trigonal Ni₂Cu (P3̄m1, #164) by r²SCAN => magnitude of CQ(Cu) 2.25 MHz, highest ν_NQR(Cu) 1.12 MHz
trigonal Ba₃PaTi₂O₉ (P3̄m1, #164) by r²SCAN => mean atomic volume 14.2 Å³/atom
AgMgZn2Se4 (I-42m) by r2SCAN+rVV10 (remark: elastically unstable) => C11 54.0 GPa, C12 61.0 GPa, C13 54.9 GPa, C33 83.1 GPa, C44 18.1 GPa, C66 11.2 GPa
La2NCl (R-3m) by r²SCAN => principal EFG component Vzz at the La site 1.02 ×10²¹ V/m², asymmetry parameter η of the La EFG tensor 0.00, magnitude of CQ(La) 5.08 MHz, highest ν_NQR(La) 1.09 MHz, principal EFG component Vzz at the N site 0.26 ×10²¹ V/m², asymmetry parameter η of the N EFG tensor 0.00
monoclinic Ag₃CmF₇ (Cm, #8) by r²SCAN => calculated Eg (insulating spin channel) 2.66 eV
monoclinic Ca₃Y₂ScSe₆ (C2/m, #12) by r²SCAN => 400–700 nm absorption cross section per volume of a sphere in water in the small-particle limit 11 μm²/μm³, 700–1350 nm absorption cross section per volume of a sphere in water in the small-particle limit 30 μm²/μm³
orthorhombic Cu₂SiSe₂S (Cmc2₁, #36) by r²SCAN => mean atomic volume 19.5 Å³/atom
CaLa2N (R3m) by r2SCAN+rVV10 => first-neighbor distance r(La–N) 2.58 Å, smallest calcium–calcium separation d_min 3.76 Å
triclinic TlPCl₃ (P1̄, #2) by r2SCAN+rVV10 shifted to the HSE06 gap => n(589 nm, E nearly ⊥ ac) 1.95, refractive index at 589 nm at 3° to the c axis 2.02, refractive index at 589 nm for light polarized at 3° to a 5.26
tetragonal TlCuMnSe₂ (I4̄m2, #119) by HSE => calculated Eg^dir 1.97 eV, bandgap calculated with spin–orbit coupling (SOC) 1.65 eV
triclinic S₂ICl (P1̄, #2) by r2SCAN+rVV10 shifted to the HSE06 gap => long-wavelength refractive index 2.39, electronic part of the relative permittivity (εel) 5.70, refractive index at 589 nm 2.74, long-wavelength Δn 0.382, refractive-index anisotropy at 589 nm 0.561, photon energy at which the direct absorption coefficient reaches 1 μm⁻¹ 2.23 eV
B8O (Cm) by r²SCAN => mean atomic volume 7.4 Å³/atom
Ti2FeRu (P4/mmm) by r²SCAN => magnetisation μ0M 0.037 T, spin polarization at the Fermi level 29 %
monoclinic Pd₃PtAg₂ (P2₁/m, #11) by r²SCAN => E_form -0.03 eV atom⁻¹
tetragonal Zn₂In₂Ga (P4/mbm, #127) by r²SCAN => average Bader volume per Zn atom 16.9 Å3, average Bader volume per In atom 23.2 Å3, average Bader volume per Ga atom 21.0 Å3
Y3Cu9Zn2 (Immm) by r²SCAN => E_form -0.22 eV atom⁻¹